1. InNO2 (P3121): DFT-HSE06 average electron effective mass 0.78 mₑ
2. AlGaSiO₅ (Cmc2₁, #36): DFT-r2SCAN average electron effective mass 0.42 mₑ
3. Cd4AtCl7 (P1): DFT-PBEsol average electron effective mass 0.42 mₑ
4. LiZr₂N₃ (P3̄m1, #164): DFT-PBEsol (remark: doubtful: it relaxed to a cell whose proportions differ from the given one's by over 8%) average electron effective mass 0.68 mₑ